Computed values

| compound | symmetry | case | functional | remark | result |
|---|---|---|---|---|---|
| InAlAsSb | P3m1 | (11-20) surface, 10.8 Å film | PBEsol | - | IP 4.99 eV |
| rhombohedral BiTlSeTe | R3m | - | PBEsol | - | calculated electronic band gap 0.19 eV |
| MnCoB4 | Pmm2 | (110) surface, 7.1 Å film | PBEsol | - | E$_{vac}$ − E$_{F}$ 5.25 eV |
| trigonal ZrHfN$_{2}$ | P3m1 | - | PBE | - | unit-cell edge length a 3.226 Å; cell parameter along the c axis 15.86 Å |
| trigonal NaK$_{3}$Se$_{2}$O$_{6}$ | P$\bar{3}$ | - | PBEsol | doubtful | formation energy from the elements -1.52 eV atom⁻¹ |
| Zr2CN | Pmmm | B substituting for N, under +3% of biaxial strain in the (100) plane ({110} on the underlying cubic axes), 1 in 8 | PBEsol | - | near-Fermi-level density of states (DOS, window half-width ≈ 0.4 eV) 0.234 states/eV per atom |
| rhombohedral Rb$_{2}$O | R$\bar{3}$m | (10$\bar{1}$1) surface, 10.9 Å thick layer | PBE | - | specific surface energy 0.16 J m⁻² |
| hexagonal Cr$_{2}$N | - | point defect $\mathrm{O_{N}}$ (site 1 of 2), 1 out of 9 | PBEsol | - | unit-cell edge length a 4.721 Å; cell parameter along the c axis 4.361 Å; mean distance between the dopant and its 6 nearest neighbours 1.916 Å; volume change per atom 0.130 % |
| 2H-NbS$_{2}$ | - | ultrathin sheet, 3-layer slab | PBE+SOC | - | near-Fermi-level density of states (DOS, window half-width ≈ 0.2 eV) 0.848 states/eV per atom |
| GaAlSbAs | Pm | - | PET-OMAD-S (machine-learned potential) | - | longitudinal wave velocity of the polycrystalline aggregate 4.578 km/s; v$_{t}$ (polycrystal) 2.623 km/s; θ$_{D}$ from the mean sound velocity 293.8 K |
| trigonal W$_{2}$SSe$_{3}$ | P3m1 | - | LDA | - | calculated widest band gap in the vicinity of the Fermi level 0.874 eV; calculated energy gap between occupied and unoccupied states 0.874 eV |
| cubic Ni$_{2}$Ta$_{3}$Si | Fd$\bar{3}$m | neutral point defect $\mathrm{V_{Ta}}$, 24-atom supercell | r2SCAN | - | near-Fermi-level density of states (DOS, window half-width ≈ 0.4 eV) 0.809 states/eV per atom |
| Nb2CSn MAX phase | P63/mmc | neutral C interstitial, 32-atom cell | PBEsol | - | near-Fermi-level density of states (DOS, window half-width ≈ 0.4 eV) 0.504 states/eV per atom |
| Hf3S3Te2Se | P31m | - | LDA (VWN) | doubtful | near-Fermi-level density of states (DOS, window half-width ≈ 0.2 eV) 0.127 states/eV per atom |
| Cs2SnI6 | Fm-3m | - | LDA | doubtful | modulus of rigidity (Hill average) 6.08 GPa; Hill Young's modulus E$_{H}$ 16.31 GPa; elastic stiffness constant C$_{11}$ 20.16 GPa; elastic stiffness constant C$_{12}$ 15.43 GPa; elastic stiffness constant C$_{44}$ 11.22 GPa; Poisson's ratio ν$_{H}$ in the Hill approximation 0.340 |
| monoclinic TiNaKO$_{3}$ | C2/c | neutral point defect $\mathrm{V_{K}}$, 36-atom supercell, elemental reference states | PBEsol | - | ΔE$_{f}$ 4.03 eV |
| SnC | P63mc | neutral Sn vacancy (site 2 of 2), under +0.8% of biaxial strain in the (0001) plane, 32-atom cell | PBEsol | - | avg. 1NN radial relaxation around the defect (+ outward, − inward) 0.233 Å; largest host-atom relaxation distance 0.250 Å |
| MnP | - | slab cut parallel to the (100) plane, thickness ≈ 8 Å | HSE06 | - | calculated electronic band gap 0.00 eV |
| monoclinic Al$_{4}$P$_{2}$NAs | Pm | - | GFN1-xTB (tight binding) | - | modulus of rigidity (Hill average) 31.35 GPa; Hill Young's modulus E$_{H}$ 81.99 GPa; ω$_{max}$(Γ) of the simulation cell 451.0 cm^-1; Poisson's ratio ν$_{H}$ in the Hill approximation 0.308; Vickers hardness (empirical model) 4.733 GPa; longitudinal wave velocity of the polycrystalline aggregate 6.350 km/s |
| tetragonal MoWO$_{6}$ | P4mm | point defect $\mathrm{Ta_{Mo}}$, 1 out of 4 | PBE | doubtful | net spin magnetisation per cell 0.109 Bohr magnetons; maximum spin magnetic moment on a single atom 0.008 Bohr magnetons |
| cubic PdSe$_{2}$ | Pa$\bar{3}$ | point defect $\mathrm{Au_{Pd}}$, 1 out of 8 | MACE-MPA-0 (machine-learned potential) | - | substitutional energy 0.91 eV |
| orthorhombic WTaCN | Pmm2 | neutral point defect $\mathrm{V_{W}}$, 32-atom supercell, elemental reference states | PBE | - | ΔE$_{f}$ 3.78 eV |
| tetragonal HfSc$_{2}$SrGe$_{2}$ | I4mm | neutral point defect $\mathrm{V_{Ge}}$ (9-fold site), 30-atom supercell | PBE | doubtful: the average over energy may be far from the value at the Fermi level itself, and can even change the other way | near-Fermi-level density of states (DOS, window half-width ≈ 0.4 eV) 1.012 states/eV per atom |
| NiIr$_{2}$ | - | slab cut parallel to the (0001) plane, ≈13-Å-thick layer, film plane {111} in the underlying cubic frame, outermost Ir exchanged for Rh | PBE | - | E$_{vac}$ − E$_{F}$ 5.20 eV |